We ran r²SCAN+rVV10 on an antipolar o-HfO2 (100) film (Pbca, freestanding, 6 cation layers thick) (indexing cell 10.0 × 5.2 × 5.0 Å, biaxial strain: -1.5%, adsorbates: none) (remark: not checked against measurements; it may have no barrier to the lower form; only metastable) and found that its surface energy per unit area (mean of both faces, relative to the equally strained crystal) is 2.47 J m-2, its energy relative to the unstrained bulk monoclinic (P21/c) phase is 702.5 meV per cation, its relative energy (vs. this slab's lowest-energy structure found) is 97 meV per cation and its abs. face-to-face vacuum-level offset is 0.35 eV.
We ran one-shot HSE06 on r²SCAN+rVV10 orbitals and geometries on a freestanding (010)-oriented Hf0.5Zr0.5O2 thin film 6 cation layers thick, cut from the ferroelectric orthorhombic Pca2_1 phase (clean slab, c as the polar axis, Hf layers alternating with Zr layers) (remark: not checked against measurements; it may have no barrier to the lower form; only metastable) and found that its surface energy per unit area (mean of both faces) is 1.83 J m-2 and its energy with respect to the bulk monoclinic (P21/c) phase is 572.6 meV per cation.
We ran LDA on rescaled PBEsol geometries on the (10-11) face of Co (cobalt metal) [P63/mmc] (no reconstruction, short-d12 terrace termination) (remark: not checked against measurements) and found that its surface energy per unit area is 3.10 J m-2. In the lab, Co (Fm-3m) shows a mean surface energy of 2.282 J/m² (high temperature, near melting point).
When a freestanding rutile-type GeO2 (P42/mnm) nanosheet with (101) faces and a thickness of 6 cation layers (2×1 cell with per-face substitution 1 × (3 O ⟶ 2 N), 46 Å² cell area) is calculated with r²SCAN+rVV10 (remark: not checked against measurements), the surface energy per unit area (mean of both faces, relative to the crystal and free NH3 and H2O at 0 K) is 2.84 J m-2, the energy of formation from bulk rutile (P42/mnm), free NH3 and free H2O at 0 K is 684.1 meV per cation, the ΔE per 3 O → 2 N substitution (vs. bare film, NH3 in, H2O out, negative if favorable) is 2.240 eV, the abs. face-to-face vacuum-level offset is 0.00 eV and the ΔIP vs. bare film (bulk VBM reference, mean of both surfaces) is 0.48 eV.
We ran r²SCAN+rVV10 on an isolated slab of 6 cation layers cleaved from bulk brookite TiO2 parallel to (111) (indices based on a 9.2 × 5.4 × 5.1 Å unit cell, bare surfaces) (remark: not checked against measurements) and found that its surface energy per unit area (mean of both faces) is 1.22 J m-2 and its abs. face-to-face vacuum-level offset is 0.01 eV.
We ran PBEsol on r²SCAN+rVV10 geometries on an antipolar o-ZrO2 (211) film (Pbca, freestanding, 5 cation layers thick) (indexing cell 10.1 × 5.3 × 5.1 Å, biaxial strain: +3%, adsorbates: none) (remark: not checked against measurements; it may have no barrier to the lower form; only metastable) and found that its surface energy per unit area (mean of both faces, relative to the equally strained crystal) is 1.20 J m-2, its energy relative to the unstrained bulk monoclinic (P21/c) phase is 476.7 meV per cation and its abs. face-to-face vacuum-level offset is 0.00 eV.